Computed values

adsorbate-free AlSb(110), reaction H2S(g) → SH* + H* (dissociative adsorption; SH goes to the Al atom and H to the Sb atom) at two bonded surface atoms (bare Al and bare Sb), 1.61 nm² cell
functional: r2SCAN+rVV10
transition-state Bader charge of the reacting Sb atom: -1.09 e
transition-state Bader charge of the reacting Al atom: 1.90 e
transition-state Bader charge of the reacting S atom: -0.57 e
transition-state Bader charge of the reacting H atom: -0.23 e